Simulation summary

Within PET-OMAD-S (machine-learned potential), Ti₂CO [R3m] is found to have a stiffness matrix element C44 of 117.1 GPa, a Hill-averaged Poisson ratio of 0.240, a longitudinal wave speed cL in a polycrystal of 8.956 km s⁻¹, a speed of sound (shear waves, polycrystal) of 5.240 km s⁻¹ and a θD from the mean sound velocity of 809.4 K.
YAg₅ [F4̄3m] was studied in PBEsol+SOC, where its average DOS within approximately ±0.2 eV of the Fermi level equals 0.551 states/eV per atom.
Within r2SCAN, SnGe5N8 [F-43m] (+1.6% biaxial strain in the (001) plane) is found to have a calculated Eg (direct) of 2.010 eV.
Cd₂HgZnSe₄ [R3m] was studied in PET-MAD-S 1.6 (machine-learned potential), where its formation energy equals -0.6 eV per atom.
Within PBEsol, Sc₂RhZn [P4/mmm] is found to have a formation energy of -0.7 eV per atom.
Mn₃Ni [Pm3̄m] was studied in rMS-RPBEl (remark: doubtful), where its average DOS within approximately ±0.2 eV of the Fermi level equals 1.208 states/eV per atom and its average band velocity magnitude at EF equals 2.933 10⁵ m/s.
Within LDA+U, Ba₂MnTeO₆ [Fm3̄m] (remark: not the ground state) is found to have a net magnetization of 0.5 μB per atom.
Within r2SCAN, MgCdTe2 [P-4m2] (remark: without LO-TO splitting) is found to have a highest-frequency Γ mode without LO–TO splitting of 257 cm-1.
Within PBEsol, V₂W₂O₁₁ [R3̄m] is found to have an effective mass of electrons of 0.60 m_0.
Sc₂RuIr [P4/mmm] was studied in SevenNet-0 (machine-learned potential), where its average volume per atom equals 17 Å³/atom.
Within r2SCAN+SOC, NbCr2C2 [R-3m] is found to have an average volume per atom of 10 Å³/atom.
Within PET-OMAD-S (machine-learned potential), Sc₃GaAl₂N₆ [P3̄m1] is found to have a stiffness matrix element C44 of 107.1 GPa, a Hill-averaged Poisson ratio of 0.258, a longitudinal wave speed cL in a polycrystal of 9.079 km s⁻¹, a speed of sound (shear waves, polycrystal) of 5.185 km s⁻¹ and a θD from the mean sound velocity of 798.4 K.
Zr2V3Ir [R-3m] was studied in r2SCAN, where its average DOS within approximately ±0.2 eV of the Fermi level equals 0.535 states/eV per atom, its orientationally averaged unscreened plasma frequency equals 3.149 eV, its intraband plasma energy for polarisation parallel to the basal plane equals 3.028 eV, its c-axis Drude plasma frequency equals 3.378 eV, its product of resistivity and electron mean free path, averaged over directions equals 20.98 10⁻¹⁶ Ω m² and its ρλ perpendicular to the c-axis equals 22.44 10⁻¹⁶ Ω m².
HfVZn [P4/nmm] was studied in PET-OMat-S (machine-learned potential), where its formation energy equals 0.0 eV per atom.
Within vdW-DF3-opt2, RuAsTe [P2₁/c] is found to have a calculated VBM–CBM gap of 0.8 eV.
ordered BeS₀.₈Te₀.₂ [I4̄m2] was studied in LDA, where its formation energy equals -1.0 eV per atom.